Computed values

- Li3ScAs2 in P-3m1, trigonal: HSE06 c44 52.02 GPa, νH 0.178, longitudinal sound speed in the polycrystalline material 5.882 km/s, transverse acoustic velocity vT in polycrystalline form 3.681 km/s, Debye temperature (elastic) 480.5 K
- Nb4InC2P in P-6m2: PET-MAD-S 1.6 (machine-learned potential) c44 104.4 GPa, νH 0.245, longitudinal sound speed in the polycrystalline material 6.072 km/s, transverse acoustic velocity vT in polycrystalline form 3.531 km/s, Debye temperature (elastic) 474.8 K